DFT results

## the reaction Ta(NH)F4* → Ta(NH)F3* + F* on N-terminated ε-TaN(10-11)
rev-vdW-DF2 results
remark: the barrier may be too low, as DFT didn't follow the whole path
Ta-F separation at the saddle point for the dissociating bond: 2.49 Å
absolute value of the transition-state imaginary frequency, frozen slab: 46 cm⁻¹
net Bader charge on the adsorbate in the activated complex: -1.17 e
zero-point energy contribution to the forward activation barrier: -0.05 eV

## dissociation of adsorbed TaF₂ into TaF* and F* on Si-terminated TaSi₂(101̄2)
rev-vdW-DF2 results
Ta-F separation at the saddle point for the dissociating bond: 2.05 Å
absolute value of the transition-state imaginary frequency, frozen slab: 105 cm⁻¹
net Bader charge on the adsorbate in the activated complex: 0.23 e
zero-point energy contribution to the forward activation barrier: -0.01 eV